Simulation summary

When a neutral As monovacancy (site 2 of 2) in Al7P3As2Sb2 (R3m) (56 atoms per supercell) is calculated with r2SCAN meta-GGA, the mean outward shift of the defect site's first shell of neighbours is -0.317 Å and the largest shift of a host atom is 0.526 Å.

We ran DFT-LDA on the (001) surface of AlAs (Pa-3) (13.9 Å film) (remark: doubtful: it includes the strain energy of another functional's geometry) and found that its surface energy is 0.70 J/m2.